First-principles data

formula	space group	case	theory	remark	Li 1s XPS chemical shift vs. Li on the Zn site (q = -1) [eV]
wurtzite ZnO	P63mc	Mg on Zn's site next to interstitial Li, charge +1, atom: Li with 3 O at 1.92 to 1.93 Å and 6 Zn at 2.39 to 2.48 Å, part of the defect	PBEsol ΔSCF on r²SCAN geometries	such values missed their lab check, which had only other elements	2.37